* a free-standing (011) film of 8 cation layers cut from polar orthorhombic (Pca21) Hf0.5Zr0.5O2, polar axis c, Hf and Zr in alternate planes, with 3 H2O taken up on each face per 37 Å² cell: LDA on r2SCAN+rVV10 geometries (remark: not checked against measurements; sensitive to the arrangement of H) E_vac(P+ face) − E_vac(P− face) -2.08 eV
* Pca2_1 HfO2 (011) slab in vacuum (8 cation layers), c as the polar axis, negative surface decorated with H⁺ and positive surface with OH⁻, 3 of each per 1×2 cell of area 74 Å²: PBEsol on r2SCAN+rVV10 geometries (remark: not checked against measurements; it may have no barrier to the lower form; sensitive to the arrangement of H; only metastable) E_vac(P+ face) − E_vac(P− face) 2.00 eV
* Pca2_1 ZrO2 (011) slab in vacuum (8 cation layers), polar axis along c, under -3% biaxial strain, 1 OH⁻ adsorbed on the positive surface and 1 H⁺ on the negative surface per 36 Å² cell: LDA on r2SCAN+rVV10 geometries (remark: not checked against measurements; it may have no barrier to the lower form; sensitive to the arrangement of H; only metastable) E_vac(P+ face) − E_vac(P− face) 0.81 eV
* a free-standing (0001) film of 6 cation layers cut from wurtzite (P63mc) AlN, 2×2 cell, with 2 × (F⁻ added on the positive face and H⁺ added on the negative face) per 33 Å² cell: HSE06 on r2SCAN+rVV10 geometries (remark: not checked against measurements; sensitive to the arrangement of H) E_vac(P+ face) − E_vac(P− face) 0.50 eV